First-principles data

According to DFT-PBEsol, Bi-site Ag (Ag_Bi) in Bi2Si3O9 (P6_3/m, hexagonal) (1 in 4) has a substitution energy of 5.58 eV. At the r2SCAN+SOC level, Te-site Sb (Sb_Te) in Ag5PO4Te (P4/nmm, tetragonal) (1 in 4) shows a substitution energy of 0.65 eV.